Calculated properties

The band of the rock of CH3 bonded to N (mixed with the antisymmetric N-C stretch of CH3 bonded to N; the 2nd highest in wavenumber of 3 such; 12 modes per cell) at the reacting site after the step Hf(NMe2)4 → Hf(NMe2)3* + NMe2* on Ru(0001) with 0.25 ML of O in hcp hollows, (2×2) (computational cell 1.0 nm² in area) was studied in DFT (PBEsol) (remark: such values missed their lab check in r2SCAN+rVV10; the product may have lower forms), where its intensity-weighted band centre (harmonic) equals 1074 1/cm.
The band of the S-H stretch of SH bonded to Hf (one mode per cell) at the reacting site after the step O-Hf(OMe)3* + H2S → O-Hf(OMe)2(SH)* + MeOH (earlier: Hf(OMe)4 monomer binds at O-H and loses OMe as MeOH) on SiO2(101) (α-cristobalite, 4.9 single silanols/nm²) (computational cell 1.6 nm² in area) was studied in DFT (PBEsol) (remark: such values missed their lab check in r2SCAN+rVV10; the product may have lower forms), where its harmonic normal-mode frequency equals 2614 1/cm.
Within r2SCAN+rVV10, the band of the Si-N stretch of NH2 bonded to Si (one mode per cell) at the reacting site after the step N-H* + SiMe3Cl → N-SiMe2Cl* + CH4 on β-Si3N4(0001) with surface densities of 6.0 nm⁻² for NH2 and 6.0 nm⁻² for NH (computational cell 1.5 nm² in area) (remark: such values missed their lab check in r2SCAN+rVV10; the product may have lower forms) is found to have a harmonic normal-mode frequency of 849 1/cm and a harmonic wavenumber ν̃ of the deuterated analogue (D instead of H) of 807 1/cm.
Boron incorporated on the gallium sublattice next to manganese incorporated on the gallium sublattice in wurtzite GaN (P63mc, hexagonal) (charge 0, C1 symmetry, local vibrational mode: the 2nd highest of 9) was studied in DFT (r2SCAN) (remark: may lie within the host's longitudinal optical band), where its mode frequency (harmonic) equals 755 1/cm and its harmonic vibrational frequency with the defect's ¹¹B replaced by ¹⁰B equals 769 1/cm.
The band of the Si-H stretch of SiH bonded to three Si (one mode per cell) beside the reacting site before the step SbH3(g) → SbH2* + H* (at two bonded surface atoms (bare Si and bare Si)) on H-terminated Si(110) (apart from the reaction site) (computational cell 1.3 nm² in area) was studied in rev-vdW-DF2, where its harmonic normal-mode frequency equals 2082 1/cm.
Within rev-vdW-DF2, the band of the O-H stretch of hydrogen-bonded OH bonded to Ga and In (one mode per cell) at the reacting site before the step O-H* + O-AlCl2* → (O)2AlCl* + HCl (earlier: AlCl3 monomer binds at O-H and loses Cl as HCl) on amorphous InGaZnO4 with 6.9 OH/nm² (computational cell 1.2 nm² in area) (remark: such values missed their lab check in r2SCAN+rVV10; one small patch, and a learned potential made the glass; other bonds also changed, which the equation doesn't show) is found to have a harmonic normal-mode frequency of 3200 1/cm.
Within DFT (PBEsol), the band of the bend of OH bonded to Hf and Mo (the higher in wavenumber of 2 such; one mode per cell) at the reacting site after the step O-MoF5* + H2O → O-MoF4(OH)* + HF (earlier: MoF6 binds at O-H and loses F as HF) on hydroxylated (-111) surface of monoclinic HfO2 with 2.3 terminal OH/nm² and 2.3 bridging OH/nm² (computational cell 1.3 nm² in area) (remark: such values missed their lab check in r2SCAN+rVV10; other bonds also changed, which the equation doesn't show; the product may have lower forms) is found to have a harmonic normal-mode frequency of 915 1/cm.